First-principles data

r²SCAN+rVV10 gives a free-standing (01-11) film of 6 cation layers cut from hexagonal (P-3m1) La2O3 (indexed on a 3.9 × 3.9 × 6.1 Å cell, 2×1 cell, with 3 HCl taken up on each face per 55 Å² cell) (remark: not checked against measurements; sensitive to the arrangement of H) a mean bond distance of H2O bridging 2 cations on the side with the lower vacuum level of 2.69 angstrom and a mean net charge per H2O from Bader analysis (bound to 2 cations, lower-vacuum-level face) of 0.00 e.